Calculations on a surface O atom (bonded to H and Hf, and to Si of the adsorbate; accepting an H bond from O, donating an H bond to Cl; 0.1 Å above the adsorbate-free surface's top heavy atom) beside reacted Si2Cl6 (split into Cl4Si2 (on O) and 2 × Cl (on Hf)) on (-111) face of monoclinic-phase HfO2 hydroxylated to 2.3 terminal and 2.3 bridging OH nm⁻² with 2.3 coadsorbed H2O nm⁻² (adsorption density 0.76 nm⁻²) with HSE06 ΔSCF on r2SCAN+rVV10 geometries (remark: its lab check passed, but had no case like this; other products may be lower) yield an O 1s binding energy (referenced to the vacuum level of the adsorbate-free surface, calibrated to one measured line) of 537.30 eV and an O 1s binding energy shift relative to the substrate peak of 2.57 eV.
With HSE06 ΔSCF on r2SCAN+rVV10 geometries, we obtain for an O atom (in O4Ru; bonded to Ru, and to C of the surface) of reacted RuO4 (turned into CH3O4Ru (with CH3 from the slab, on Si)) on CH3-capped (101) facet of SiO2 in the α-cristobalite phase with 4.9 Si–CH3 bonds per nm² (adsorption density 0.61 nm⁻²) (remark: its lab check passed, but had no case like this; other products may be lower; less sure, as electrons probably drifted into a level that the hole pulls down) an O 1s binding energy (referenced to the vacuum level of the adsorbate-free surface, calibrated to one measured line) of 537.66 eV and an O 1s binding energy shift relative to the substrate peak of 0.91 eV.